According to DFT-PBE, Fe2RhGe in F-43m has a formation energy from the elements of -0.20 eV atom⁻¹.
At the DFT (r2SCAN) level, AlRhThSi in Cmcm, no. 63 shows a formation energy from the elements of -0.95 eV atom⁻¹.